Calculations on Fr2CoCrS4 (#70) with r2SCAN+rVV10 shifted to the HSE06 gap yield a long-wavelength index of refraction of 2.34, an ε_∞ of 5.59, an index of refraction at 589 nm of 2.18, a Δn(λ → ∞) of 0.686, a birefringence (λ = 589 nm) of 0.332 and a direct absorption edge (α = 1 μm⁻¹) of 1.76 eV.

With r2SCAN with spin–orbit coupling, we obtain for VMn2Ga5 (#139) a MAE density of -0.15 MJ/m³ and an E_MCA of -0.035 meV per magnetic atom.

With DFT-r2SCAN, we obtain for BaHgP2O7 (#2) a Hg-site V_zz of 28.9 ×10²¹ V/m² and a Hg-site field-gradient asymmetry parameter of 0.74.

With DFT-r2SCAN, we obtain for La5Cu (#12) a Cu-site V_zz of -2.63 ×10²¹ V/m², a Cu-site field-gradient asymmetry parameter of 0.10, a magnitude of e²qQ/h at the Cu site of 14.0 MHz and a highest nuclear quadrupole resonance frequency of copper of 7.00 MHz.

With DFT-r2SCAN, we obtain for Ni2RuPt (#123) a magnitude of e²qQ/h at the Ru site of 5.51 MHz, a highest nuclear quadrupole resonance frequency of ruthenium of 1.65 MHz, a Pt-site V_zz of 8.81 ×10²¹ V/m² and a Pt-site field-gradient asymmetry parameter of 0.00.

With r2SCAN with HSE06 band edges, we obtain for Si on V's site in Ca2V2O7 (C2/m) (in the growth that favours it most) (remark: further charges may be stable) an E_form at the VBM (q = 0) of 1.93 eV and an E_form at the VBM (q = -1) of 3.53 eV.

With DFT-r2SCAN, we obtain for Y2Pt6ZnB (R-3m) a Pt-site V_zz of -26.6 ×10²¹ V/m² and a Pt-site field-gradient asymmetry parameter of 0.04.

With DFT-r2SCAN, we obtain for YbHgO2 (#166) a Hg-site V_zz of -46.3 ×10²¹ V/m², a Hg-site field-gradient asymmetry parameter of 0.01, a magnitude of e²qQ/h at the Hg site of 433 MHz and a highest nuclear quadrupole resonance frequency of mercury of 217 MHz.

Calculations on C28H24N2O4S4 (#2) with r2SCAN+rVV10 shifted to the HSE06 gap yield an index of refraction at 589 nm of 1.49.

Calculations on SrMn2As2 (#139) with r2SCAN with spin–orbit coupling yield an E_MCA of 0.15 meV per magnetic atom.

Calculations on TiCoIrGa (F-43m) with r2SCAN with spin–orbit coupling yield an orbital magnetic moment of cobalt with spins along the b axis of 0.030 Bohr magnetons, an orbital magnetic moment of iridium with spins along the b axis of 0.021 Bohr magnetons, a μ_orb of Co (spins ∥ [1 0 −1]) of 0.031 Bohr magnetons and a μ_orb of Ir (spins ∥ [1 0 −1]) of 0.008 Bohr magnetons.

With DFT-r2SCAN, we obtain for CuF3 (Im-3) (at 300 K) an ω at 50% κ_ph accumulation (100 nm grains) of 97 1/cm and an ω at 90% κ_ph accumulation (100 nm grains) of 329 1/cm.